Formula	Space group	Case	Theory	Remark	Result
WMnFeAl	F-43m	-	PBEsol	without LO-TO splitting	highest-frequency Γ mode without LO–TO splitting 360 cm⁻¹
Ti₂Fe₃Sb₂ (11-20) surface	R3m	10.4 Å thin film	MACE-MPA-0 (machine-learned potential)	-	surface formation energy 1.41 J/m²
MgInSnBi (110) surface	P4mm	7.3 Å thin film	LDA	-	E_vac − EF 4.37 eV
SrMgPd	-	(100) film, about 8 Å thick, with Si for the outermost Pd	PBEsol	-	density of states N(E) averaged over approximately EF ± 0.2 eV 0.585 states/eV per atom
In₈Ga₈Te₁₅I	Imm2	-	WC	-	computed electronic gap between occupied and empty levels 0.000 eV
Ga₄PAsSb₂	Amm2	neutral vacant Ga site (Va_Ga) (next to 1 As, 1 P and 2 Sb), 32-atom supercell, referenced to the pure elements	HSE06	doubtful: it includes the strain energy of another functional's geometry	ΔEf 3.25 eV
Lu2Ir2O7	Fd-3m	neutral O vacancy (next to 2 Ir), 44-atom cell, from the pure elements	optPBE-vdW	doubtful: it includes the strain energy of another functional's geometry	ΔEf 3.23 eV
TiIrSi	Pnma	neutral vacant Si site (Va_Si), 24-atom supercell, referenced to the pure elements	r²SCAN	-	ΔEf 3.23 eV
RhSnPb	Ima2	-	LDA	-	density of states N(E) averaged over approximately EF ± 0.4 eV 0.495 states/eV per atom
Sr₃CaAl₈	P3m1	Al-site Pb (Pb_Al) (site 1 of 4), substituted fraction x = 1/24	optB86b-vdW	-	density of states N(E) averaged over approximately EF ± 0.4 eV 0.501 states/eV per atom
In₃AsSb₂	Cmc2₁	-	PET-OMat-S (machine-learned potential)	-	cell volume per atom 28.2 Å^3/atom
ditantalum silicide	I4/mcm	Si-site In (In_Si), substituted fraction x = 1/8	r2SCAN+SOC	-	density of states N(E) averaged over approximately EF ± 0.4 eV 0.506 states/eV per atom